Computed values

r²SCAN run on Al3NiPdPtZr3 (P-6, No. 174) (remark: doubtful: the cell and its end members may not have kept one structure) finished: alloy formation enthalpy from the P-62m parent compounds Zr3Pt2NiAl3 and Zr3Pd2NiAl3 = -1.154 meV atom⁻¹